DFT results

monoclinic Ag2Ni2TeO6 (space group C2/m) by HSE06 => theoretical bandgap energy 1.96 eV
monoclinic C14H10N2OS (space group Pc) by HSE06 => theoretical bandgap energy 2.64 eV
trigonal ordered Cs1.5K0.5TlH3 (space group P-3m1) by HSE06 => theoretical bandgap energy 2.06 eV
O1-CoO2 (space group P-3m1) by GW (G0W0@HSE06) => theoretical bandgap energy 2.00 eV
trigonal Ti3CrIn2C2 (space group P3m1) by r2SCAN => theoretical bandgap energy 0.00 eV
monoclinic Sr7Os4O19 (space group C2/m) by HSE06 => theoretical bandgap energy 0.42 eV
hexagonal BiCuO2 (space group P6_3/mmc) by r2SCAN => theoretical bandgap energy 0.61 eV
hexagonal AlHf4N3 (space group P6_3/mmc) by r2SCAN => theoretical bandgap energy 0.00 eV